Computed values

Formula; Method; Interface energy [J/m²]
ScSn2 contact to β-Ga2O3(100); r2SCAN meta-GGA; -3.64